We ran r2SCAN on BaZnGe (P4/nmm, tetragonal) and found that its density of states within about 0.4 eV of the Fermi energy is 0.180 states/eV per atom and its highest Γ-point phonon frequency of the simulation cell is 176.9 1/cm.

When La<sub>5</sub>YAu<sub>4</sub>Li<sub>2</sub> (I4mm, tetragonal) is calculated with PBEsol, the density of states within about 0.4 eV of the Fermi energy is 1.017 states/eV per atom, the G<sub>Hill</sub> is 16.70 GPa, the VRH Young's modulus is 44.73 GPa, the elastic constant C<sub>11</sub> is 81.52 GPa, the elastic constant C<sub>12</sub> is 29.19 GPa and the elastic constant C<sub>13</sub> is 37.34 GPa.

We ran N12 on NbNi<sub>2</sub> (C2/m, monoclinic) and found that its density of states within about 0.4 eV of the Fermi energy is 0.724 states/eV per atom.

When V5Ag (P2/m) is calculated with r2SCAN+SOC, the density of states within about 0.4 eV of the Fermi energy is 0.970 states/eV per atom.

When half-Heusler MnRhSb is calculated with mBEEF, the density of states within about 0.4 eV of the Fermi energy is 0.641 states/eV per atom, the spin polarization near the Fermi level is -1.11 % and the largest atomic spin magnetic moment is 4.021 μ_B.

When Sc<sub>3</sub>Hf<sub>2</sub>AlRh<sub>6</sub> (Immm, orthorhombic) (-1.2% biaxial strain in the (010) plane) is calculated with HSE06, the density of states within about 0.4 eV of the Fermi energy is 0.455 states/eV per atom, the energy difference ΔE with respect to the unstrained lattice is 1.595 meV per atom and the mean in-plane normal stress in the tension-positive convention is 0.020 GPa.

We ran LDA on GaP<sub>2</sub> (Pa-3, cubic) (remark: doubtful) and found that its density of states within about 0.4 eV of the Fermi energy is 0.429 states/eV per atom.

We ran r2SCAN on TiNb<sub>5</sub>W<sub>2</sub>Al<sub>4</sub> (I4mm, tetragonal) (+2.4% shear strain between [110] and [001]) and found that its density of states within about 0.4 eV of the Fermi energy is 0.677 states/eV per atom, its energy difference ΔE with respect to the unstrained lattice is 2.047 meV per atom and its shear stress σ<sub>s</sub> is 1.679 GPa.

When Sc<sub>2</sub>FePd (P4/mmm, tetragonal) is calculated with r2SCAN, the density of states within about 0.4 eV of the Fermi energy is 0.329 states/eV per atom and the highest Γ-point phonon frequency of the simulation cell is 331.4 1/cm.

When PdNiCuIn (P-1, triclinic) is calculated with PBEsol (remark: doubtful: the average over energy may be far from the value at the Fermi level itself, and can even change the other way), the density of states within about 0.4 eV of the Fermi energy is 0.399 states/eV per atom.

When Sr<sub>2</sub>Ru<sub>4</sub>Ge<sub>2</sub>AsP (Amm2, orthorhombic) is calculated with PBEsol, the density of states within about 0.4 eV of the Fermi energy is 0.464 states/eV per atom, the G<sub>Hill</sub> is 64.44 GPa, the VRH Young's modulus is 157.8 GPa, the highest Γ-point phonon frequency of the simulation cell is 382.9 1/cm, the SrRu<sub>2</sub>GeP–SrRu<sub>2</sub>GeAs mixing energy (I4mm endmembers as reference) is -0.735 meV per atom and the isotropic Poisson ratio (VRH) is 0.224.

When BeCdSn2Sb3As (Cm) is calculated with PBEsol, the density of states within about 0.4 eV of the Fermi energy is 0.122 states/eV per atom, the G<sub>Hill</sub> is 25.24 GPa, the VRH Young's modulus is 64.91 GPa, the highest Γ-point phonon frequency of the simulation cell is 492.1 1/cm, the BeCdSn<sub>2</sub>As<sub>4</sub>–BeCdSn<sub>2</sub>Sb<sub>4</sub> mixing energy (I-42m endmembers as reference) is 8.546 meV per atom and the isotropic Poisson ratio (VRH) is 0.286.

We ran r2SCAN on La<sub>6</sub>As<sub>3</sub>P (Cm, monoclinic) and found that its density of states within about 0.4 eV of the Fermi energy is 0.771 states/eV per atom, its highest Γ-point phonon frequency of the simulation cell is 246.0 1/cm and its La<sub>3</sub>P<sub>2</sub>–La<sub>3</sub>As<sub>2</sub> mixing energy (P-3m1 endmembers as reference) is 1.666 meV per atom.

We ran BEEF-vdW on cubic BaNbO<sub>3</sub> and found that its density of states within about 0.4 eV of the Fermi energy is 0.277 states/eV per atom.

We ran PBEsol on Sc<sub>2</sub>Mn<sub>2</sub>NiRh<sub>3</sub> (Fmmm, orthorhombic) and found that its density of states within about 0.4 eV of the Fermi energy is 0.514 states/eV per atom, its spin polarization near the Fermi level is 11.49 %, its G<sub>Hill</sub> is 65.49 GPa, its VRH Young's modulus is 173.3 GPa, its highest Γ-point phonon frequency of the simulation cell is 292.3 1/cm and its largest atomic spin magnetic moment is 3.696 μ_B.

When V6Mo3ZnW2 (Immm) is calculated with r2SCAN, the density of states within about 0.4 eV of the Fermi energy is 0.771 states/eV per atom.